1. BaCa$_2$Au$_4$ in Immm: PBEsol with the coupling to phonons linear specific heat coefficient 8.03 mJ/(mol K²)